Computed values

A (0001) film of Rh2In3 (about 11 Å thick, with Cd for the outermost In) was studied in DFT (r2SCAN), where its electron work function equals 3.95 eV.
Within DFT-LDA, Cs2Pt3S4 in Fmmm (remark: doubtful: it includes the strain energy of another functional's geometry) is found to have a formation energy per atom of -0.86 eV/atom.
Ni6Ga2N in Fm-3m was studied in hybrid DFT (HSE06), where its theoretical electronic band gap equals 0.00 eV.
Zn substituting for Mn in Ac2MnNiO6 in C2/m (1 in 4) was studied in vdW-DF2, where its total magnetic moment per cell equals 15 Bohr magnetons and its largest local magnetic moment (spin contribution) equals 2.834 Bohr magnetons.
Within hybrid DFT (HSE06), the (11-20) surface of MnRhAs in P63mc (4.0 Å film) (remark: doubtful: it includes the strain energy of another functional's geometry) is found to have a surface energy σ of 1.13 J/m2.
CsLiTlBi in R3m was studied in hybrid DFT (HSE06), where its formation energy per atom equals -0.41 eV/atom.
Tungsten at the zirconium position in Hf3Zr2CN4 in C2/m (1/6 substitution) was studied in DFT (PBEsol), where its substitutional energy equals 2.75 eV.
SbPS4 in C2221 was studied in TASK, where its conduction-band effective mass equals 0.71 m_e.
A neutral calcium vacancy in CaCoAsO4F in C2/c (32-atom supercell, elemental reference states) was studied in r²SCAN+rVV10 (remark: doubtful: the cell isn't fully relaxed), where its formation enthalpy equals 8.02 eV.
Within WC, the (110) surface of VO2 in Cmcm (9.3 Å film) is found to have a density of states within about 0.2 eV of the Fermi energy of 0.538 states/eV per atom, a spin polarization near the Fermi level of 100 % and a largest local magnetic moment (spin contribution) of 1.355 Bohr magnetons.
Tin at the germanium position in Cu2GeS2Se in Imm2 (1/5 substitution) was studied in N12, where its density of states within about 0.4 eV of the Fermi energy equals 0.098 states/eV per atom.
The (110) surface of Fe4PdNi5 in Pmmm (4.1 Å film) was studied in DFT (PBEsol), where its average nearest-neighbor distance equals 2.386 Å, its distance between the top and bottom atomic planes of the slab equals 2.251 Å and its minimum distance between any two atoms equals 2.344 Å.
A neutral H interstitial in VS in P-6m2 (36-atom cell) was studied in DFT (r2SCAN), where its largest displacement magnitude among host-lattice atoms equals 0.049 Å.
A sheet of Nb2TiSe6 was studied in vdW-DF-C09, where its electron work function equals 5.15 eV.
Within DFT (r2SCAN), a neutral molybdenum vacancy in a sheet of NbMoSe4 (supercell size: 36 atoms) is found to have a density of states within about 0.4 eV of the Fermi energy of 0.500 states/eV per atom.
A thin film exposing the (10-10) face of Au5Al (approximately 13 Å in thickness, {11-20}-oriented with respect to the parent hexagonal axes) was studied in BLYP (remark: doubtful), where its electron work function equals 4.70 eV.
Within DFT (r2SCAN), K2TiBrCl5 in I4mm (remark: doubtful) is found to have a reciprocal of the direction-averaged inverse hole effective mass of 1.178 m_e.
Within DFT (PBEsol), the (100) surface of Rb2PtTe2 in Immm (10.0 Å film) is found to have a surface energy σ of 0.70 J/m2.
Within BEEF-vdW, a sheet of HfZrTaSe6 in R3 (1 layer) is found to have a density of states within about 0.2 eV of the Fermi energy of 0.443 states/eV per atom.
The (110) surface of Lu2Zr2O7 in C2/m (10.9 Å film) was studied in SevenNet-0 (machine-learned potential), where its surface energy σ equals 1.10 J/m2.
Tantalum at the scandium position (next to 1 Pd, 4 Rh and 3 Zn) in Sc4Rh2PdZn in R-3m (1/16 substitution) was studied in HISS, where its density of states within about 0.4 eV of the Fermi energy equals 0.431 states/eV per atom.
the Ba2Ag (10-10) surface in P-3m1 (4.1 Å thick layer) was studied in DFT (PBEsol), where its theoretical electronic band gap equals 0.00 eV.
Aluminum at the nickel position in TiNiAg in I4mm (1/9 substitution) was studied in hybrid DFT (HSE06), where its substitutional energy equals 0.56 eV.
A neutral cobalt-on-zinc antisite defect (12-fold site) in HfCo4Zn8 in C2/m (supercell size: 26 atoms) was studied in HSE03, where its density of states within about 0.4 eV of the Fermi energy equals 0.325 states/eV per atom, its spin polarization near the Fermi level equals 1.34 %, its total magnetic moment per cell equals 15.44 Bohr magnetons and its largest local magnetic moment (spin contribution) equals 2.053 Bohr magnetons.
the ZrMo2SiC4 (11-20) surface in P3m1 (8.5 Å thick layer) was studied in DFT (r2SCAN), where its electron work function equals 3.92 eV.
Within BLYP, YRh2Ga2 in P4/nmm is found to have a density of states within about 0.2 eV of the Fermi energy of 0.529 states/eV per atom.
Within PBEsol+DMFT, a two-dimensional crystal of V2S in P4/nmm (thickness 1 layer) is found to have a largest long-lived d-shell local moment in the paramagnetic state of 0.243 Bohr magnetons, a largest equal-time local magnetic moment of any d shell of 1.870 Bohr magnetons and an effective mass enhancement of 1.290.
BeZn2Hg2Te5 in P1 was studied in hybrid DFT (HSE06), where its mean nearest-neighbour (NN) distance of mercury for a coordination number of 4 equals 2.826 Å.
Within DFT (PBEsol), tantalum at the yttrium position in Y2C2Se in P-1 (1/12 substitution) is found to have a density of states within about 0.4 eV of the Fermi energy of 0.301 states/eV per atom.
Within HSE06+D3(BJ), a sheet of Mo5S3Se7 in Cm (2 layers) (remark: doubtful) is found to have an electron affinity χ of 4.06 eV.
Within hybrid DFT (HSE06), silicon at the aluminum position in RuNiGaAl in Pmmm (1/8 substitution) is found to have a density of states within about 0.4 eV of the Fermi energy of 0.220 states/eV per atom.
A two-dimensional crystal of VSn2Se6 in R-3 (number of layers: 2) was studied in optB88-vdW, where its electron work function equals 5.97 eV.